[rev-vdW-DF2] the reaction cyclo[C(CH2CH3)CH2CH2CHCH]* → EtCpH* + H* on Al/Ru-terminated RuAl(110), EtCpH: 1-ethylcyclopentadiene: transition-state C–H bond length for the bond being broken = 1.53 Å, TS imaginary mode frequency with a frozen slab (absolute value) = 628 cm^-1, transition-state net Bader charge of the adsorbate = -0.65 e, zero-point energy correction to the forward activation energy = -0.11 eV
[rev-vdW-DF2] H-transfer step from adsorbed CHCHO to the Rh(100) surface, CHCHO* → CHCO* + H*: transition-state C–H bond length for the bond being broken = 1.44 Å, TS imaginary mode frequency with a frozen slab (absolute value) = 555 cm^-1, transition-state net Bader charge of the adsorbate = -0.53 e, zero-point energy correction to the forward activation energy = -0.17 eV
[rev-vdW-DF2] reaction Ir(MeCp)(cod)* → Ir(cyclo[CCH2CH2CHCHCH2CH2CH])(MeCp)* + H* on Ir(211) precovered with 7.7 O per nm², 1.82 nm² cell, cod: 1,5-cyclooctadiene: transition-state C–H bond length for the bond being broken = 1.57 Å, TS imaginary mode frequency with a frozen slab (absolute value) = 580 cm^-1, transition-state net Bader charge of the adsorbate = 0.25 e, zero-point energy correction to the forward activation energy = -0.12 eV
[rev-vdW-DF2] the reaction (CH3)2NNH2* → CH3N(CH2)NH2* + H* on Ru(0001) precovered with 1.3 dmbd per nm², 1.59 nm² cell, dmbd: 2,3-dimethylbutadiene: transition-state C–H bond length for the bond being broken = 1.45 Å, TS imaginary mode frequency with a frozen slab (absolute value) = 976 cm^-1, transition-state net Bader charge of the adsorbate = -0.03 e, zero-point energy correction to the forward activation energy = -0.16 eV
[rev-vdW-DF2] *CH3CH(CH3)OH → *CH3CH(CH2)OH + *H on CH2CHCH2*-precovered Mo(110), 2.7 CH2CHCH2* nm⁻², lateral cell area: 1.12 nm²: transition-state C–H bond length for the bond being broken = 1.51 Å, TS imaginary mode frequency with a frozen slab (absolute value) = 1012 cm^-1, transition-state net Bader charge of the adsorbate = -0.42 e, zero-point energy correction to the forward activation energy = -0.17 eV
[rev-vdW-DF2] reaction Ti(C6H6)2* → Ti(cyclo[CCHCHCHCHCH])(C6H6)* + H* on Si-terminated C54-TiSi2(111) precovered with 8.8 Si per nm², lateral cell area: 1.82 nm² (remark: the search may have missed a lower arrangement of the layer): transition-state C–H bond length for the bond being broken = 1.53 Å, TS imaginary mode frequency with a frozen slab (absolute value) = 952 cm^-1, transition-state net Bader charge of the adsorbate = -0.17 e, zero-point energy correction to the forward activation energy = -0.20 eV
[rev-vdW-DF2] surface dissociation step CH2N(CH2)CH2CH2N* + * → CH2N(CH)CH2CH2N* + H* on Co/Si-terminated CoSi2(110): transition-state C–H bond length for the bond being broken = 1.70 Å, TS imaginary mode frequency with a frozen slab (absolute value) = 682 cm^-1, transition-state net Bader charge of the adsorbate = -2.70 e, zero-point energy correction to the forward activation energy = -0.20 eV
[rev-vdW-DF2] conversion of the ring species cyclo[CH2CH2CH2CH2CH2CH2CH2CH]* to cyclo[CH2CH2CH2CH2CH2CH2CHCH]* with release of H* onto Pt(111): transition-state C–H bond length for the bond being broken = 1.50 Å, TS imaginary mode frequency with a frozen slab (absolute value) = 711 cm^-1, transition-state net Bader charge of the adsorbate = 0.26 e, zero-point energy correction to the forward activation energy = -0.10 eV
[rev-vdW-DF2] reaction Ni(EtCp)2* → Ni(cyclo[C(CHCH3)CHCHCHCH])(EtCp)* + H* on Al/Ni-terminated NiAl(110) precovered with 21.9 Ni per nm², lateral cell area: 1.64 nm² (remark: the program warned about an electronic state): transition-state C–H bond length for the bond being broken = 1.59 Å, TS imaginary mode frequency with a frozen slab (absolute value) = 695 cm^-1, transition-state net Bader charge of the adsorbate = 0.04 e, zero-point energy correction to the forward activation energy = -0.19 eV
[rev-vdW-DF2] reaction Cu(iPr-amd)* → Cu(CH3CH(CH3)NC(CH2)NCH(CH3)CH3)* + H* on Al/Cu-terminated η2-CuAl(001) (axes b < c < a), iPr-amd: N,N'-diisopropylacetamidinate: transition-state C–H bond length for the bond being broken = 1.59 Å, TS imaginary mode frequency with a frozen slab (absolute value) = 859 cm^-1, transition-state net Bader charge of the adsorbate = -1.63 e, zero-point energy correction to the forward activation energy = -0.24 eV
[rev-vdW-DF2] N(CH3)2(ads) → CH3NCH2(ads) + H(ads) on NbSi2(10-12) (Si termination, Si precoverage 13.7 nm⁻²), lateral cell area: 1.53 nm² (remark: the layer has a lower arrangement that the search missed; the surface itself rearranges): transition-state C–H bond length for the bond being broken = 1.76 Å, TS imaginary mode frequency with a frozen slab (absolute value) = 579 cm^-1, transition-state net Bader charge of the adsorbate = -0.79 e, zero-point energy correction to the forward activation energy = -0.15 eV
[rev-vdW-DF2] cyclo[C(CHCH3)CHCHCHCH](ads) → cyclo[C(CHCH2)CHCHCHCH](ads) + H(ads) on Ni/Si-terminated NiSi(010), axes ordered b < a < c: transition-state C–H bond length for the bond being broken = 1.78 Å, TS imaginary mode frequency with a frozen slab (absolute value) = 812 cm^-1, transition-state net Bader charge of the adsorbate = -1.70 e, zero-point energy correction to the forward activation energy = -0.17 eV
[rev-vdW-DF2] the reaction CH3CH(CH3)NCCH3* → CH3C(CH3)NCCH3* + H* on Al-terminated Ni2Al3(10-11): transition-state C–H bond length for the bond being broken = 1.62 Å, TS imaginary mode frequency with a frozen slab (absolute value) = 577 cm^-1, transition-state net Bader charge of the adsorbate = -2.26 e, zero-point energy correction to the forward activation energy = -0.16 eV